First-principles data

With AM05, we obtain for neutral indium on the gallium site (site 2 of 2) in ScInGaN₃ (C2) (36-atom cell, from the pure elements) (remark: doubtful: it includes the strain energy of another functional's geometry) a defect formation energy of 0.67 eV.
Calculations on a neutral missing magnesium atom in MgCdZn₂O₄ (Pmm2) (32-atom cell, from the pure elements) with hybrid DFT (HSE06) (remark: doubtful: it includes the strain energy of another functional's geometry) yield a defect formation energy of 9.43 eV.
With DFT-PBEsol, we obtain for neutral tin on the magnesium site (13-fold site) in Mg₆CoSn₂ (P6̄2m) (27-atom cell, from the pure elements) (remark: doubtful: a label or description may not fit the structure that was computed) a defect formation energy of -0.04 eV.
With r2SCAN+SOC, we obtain for neutral bismuth on the arsenic site in Pd₅BiAs (P4/mmm) (28-atom cell, from the pure elements) a defect formation energy of 1.64 eV.
Calculations on a neutral missing phosphorus atom (5-fold site) in Y₂Ni₄CuP₃ (P4̄m2) (40-atom cell, from the pure elements) with PET-OMat-S (machine-learned potential) yield a defect formation energy of 2.48 eV.
Calculations on a neutral missing tungsten atom (8-fold site) in V₄W₃Mn (P4/mmm) (32-atom cell, from the pure elements) with hybrid DFT (HSE06) (remark: doubtful: it includes the strain energy of another functional's geometry) yield a defect formation energy of 4.23 eV.
Calculations on a neutral missing lead atom in RbPb₂Br₅ (I4/mcm) (32-atom cell, from the pure elements) with DFT (r2SCAN) yield a defect formation energy of 4.16 eV.
With DFT-PBEsol, we obtain for a neutral Ga vacancy (site 4 of 4) in In3Ga4AlSb8 (Cm) (48-atom cell, from the pure elements) a defect formation energy of 2.15 eV.
Calculations on a neutral missing calcium atom in Na₃Ca₂BiO₆ (Fddd) (24-atom cell, from the pure elements) with DFT (r2SCAN) yield a defect formation energy of 9.91 eV.
Calculations on a neutral missing iridium atom in RuIrO₄ (Cmmm) (24-atom cell, from the pure elements) with DFT (r2SCAN) yield a defect formation energy of 3.55 eV.
With TM, we obtain for a neutral Pt vacancy (site 3 of 3) in Y2Pt4InGa3 (P-4m2) (30-atom cell, from the pure elements) (remark: doubtful: it includes the strain energy of another functional's geometry) a defect formation energy of 1.71 eV.
With AM05, we obtain for a neutral missing copper atom in PdCuIn₄ (I422) (24-atom cell, from the pure elements) (remark: doubtful: it includes the strain energy of another functional's geometry) a defect formation energy of 0.55 eV.